crystal  space group  theory  result
LuCuHgSe$_3$  P6$_3$mc, No. 186  DFT-PBE  average volume per atom 25 Å³/atom
Na$_2$AuP  Cmcm, No. 63  PBEsol, harmonic  maximum phonon frequency (PBEsol) 346 cm⁻¹; PBEsol minimum phonon frequency ω$_{min}$ (negative if imaginary, otherwise set to 0) 0 cm⁻¹; PBEsol frequency of the lowest zone-center optical mode (imaginary shown as negative) 54 cm⁻¹; normalized first moment of the Na partial phonon DOS (PBEsol) 141 cm⁻¹; single-axis r.m.s. vibration amplitude of sodium at 298 K calculated with the PBEsol functional 0.163 angstrom
SrPdCl6  F-43m  r²SCAN+rVV10  electron band mass 0.54 m₀
cubic perovskite KBeH$_3$  -  DFT-r2SCAN  ρ 1.83 g/cm³; ΔE vs. competing phases 276 meV per atom; cohesive energy of the solid 2.37 eV/atom